Calculated properties

| Formula | Case | Method | Remark | Result |
|---|---|---|---|---|
| gas-phase dissociative electron attachment e⁻ + As(NEt2)2(OH) → As(NEt2)(OH)⁻ + NEt2 | - | ωB97M-V//ωB97X-D3(BJ) | not checked against measurements | reaction threshold energy from thermochemistry at 0 K 1.62 eV |
| clean amorphous Al2O3 | Cl atom (bonded to Al, and to Al of the surface; Cl-Al 2.28 Å, Cl-surface Al 2.29 Å) of intact adsorbed AlCl3, areal coverage of 0.90 per square nanometer | r2SCAN ΔSCF on r2SCAN+rVV10 geometries | its lab check passed, but had no case like this; one small patch, and a learned potential made the glass; partly dissociated, with a bond stretched by over 18%; a bond of the surface opens | Cl 2p3/2 binding energy (referenced to the vacuum level of the adsorbate-free surface, calibrated to one measured line) 205.97 eV |
| clean Cu(110) | Cl atom (in Cl4Mo; bonded to Mo, and to 2 Cu of the surface; one of 2 alike) of the adsorbed product of the step MoCl5 → MoCl4* + Cl*, areal coverage of 0.93 per square nanometer | r2SCAN ΔSCF on r2SCAN+rVV10 geometries | not checked against measurements; the product may have lower forms | Cl 2p3/2 binding energy shift relative to Cl bonded to H in gas-phase HCl (work function of the adsorbate-free surface added) -4.08 eV; Cl 2p3/2 BE shift, initial-state part (adsorbate-free surface WF added, reference: Cl bonded to H in gas-phase HCl) 0.04 eV; Cl 2p3/2 BE shift due to final-state effects, referenced to Cl bound to H in HCl vapor (WF of the adsorbate-free surface added to the BE) -4.12 eV |
| interstitial O near the interface of monoclinic HfO2(001) on amorphous SiO2 | 0.1 Å into the monoclinic HfO2 from interface 1, bonded to 1 O at charge +2, bonded to 2 Si at charge -2 | HSE06 | one site in one model; the defect moves or rebonds away from this site; its depth differs with its charge; this method missed its lab check | isotropic part of the 17O hyperfine tensor at the atom with the largest spin, charge state +2 -40.4 MHz |